Calculated properties

- a shorted capacitor of wurtzite AlN (0001) between RuAl(110) electrodes, 8 cation planes thick, CsCl-type RuAl strained to fit the film, abrupt single-domain model, at the interface that the polarization points away from: r2SCAN+rVV10 (remark: not checked against measurements; the electrode is strained by up to 6.2%; an electrode reconstructed) areal density of contacts from the film's Al to the electrode's Ru 12.0 per nm², shortest length of contacts from the film's Al to the electrode's Ru 2.52 Å, mean length of contacts from the film's Al to the electrode's Ru 2.95 Å, areal density of contacts from the film's Al to the electrode's Al 6.0 per nm², shortest length of contacts from the film's Al to the electrode's Al 2.72 Å, mean length of contacts from the film's Al to the electrode's Al 2.80 Å
- short-circuited RuO2(100)/AlN(0001)/RuO2(100) capacitor with a wurtzite film and O-terminated electrodes, 8 cation planes thick, rutile RuO2 strained to fit the film, single domain, at the interface that the polarization points toward: r2SCAN+rVV10 (remark: not checked against measurements; an electrode reconstructed; an interface reacted) areal density of contacts from the film's Al to the electrode's Ru 6.0 per nm², shortest length of contacts from the film's Al to the electrode's Ru 2.69 Å, mean length of contacts from the film's Al to the electrode's Ru 2.98 Å